Simulation summary

Ti diffusion along the Σ11 (113)[1-10] symmetric tilt grain boundary in fcc Ir
functional: DFT (r2SCAN)
remark: this method missed its lab check
energy of the substitutional Ti above the most stable state of Ti there: 0.00 eV
energy of the pair of substitutional Ti and a vacancy on Ir sites above the most stable state of Ti there: 1.26 eV